| Crystal | Space group | System | Method | Result | measured |
|---|---|---|---|---|---|
| MoNbS2Se2 | No. 2 | Se_{S}⁰ (next to 2 Mo and 1 Nb), 24-atom supercell | optB88-vdW | density of states within about 0.4 eV of the Fermi level 0.550 states/eV per atom | - |
| Tl2Te3 | C2/c | (010) surface, 12.9 Å film | HSE06 hybrid DFT | calculated smallest direct gap 1.290 eV | bulk Tl2Te3 (C2/c): band gap = 0.7 eV |
| Mg2NaCsSb2 | No. 99 | - | r2SCAN meta-GGA | lattice constant a 4.745 Å; lattice constant c 9.247 Å | - |
| Sn2InCdSr4 | No. 25 | - | GGA-PBEsol | calculated band gap 0.0 eV | - |
| SrHN | No. 63 | - | DFT-LDA | hole mass (harmonic mean over directions) 0.510 m_e | - |
| Zn7Ni5Zr | No. 5 | v_{Zn}⁰ (next to 4 Ni, 9 Zn and 1 Zr), 26-atom supercell, elemental reference states | GGA-PBEsol | formation energy 1.5 eV | - |
| TaNb5As2P4 | Cm | - | r2SCAN meta-GGA | density of states within about 0.4 eV of the Fermi level 0.219 states/eV per atom | - |
| Ni9Pt2Co | No. 123 | Mn_{Pt}, 1 out of 8 | GGA-PBEsol | density of states within about 0.4 eV of the Fermi level 1.419 states/eV per atom; spin polarisation near the Fermi level -53.42 %; net spin moment of the cell 35.95 μB; largest spin moment on one atom 3.243 μB | - |